First-principles data

1. V3Ni2Ge3 (space group Cmcm): PBE average volume per atom 13.7 Å^3/atom
2. RuO4 (space group C2/c), -2% biaxial strain in the (001) plane: GW (G0W0 from PBEsol) theoretical lowest direct band-gap energy E_dir 4.743 eV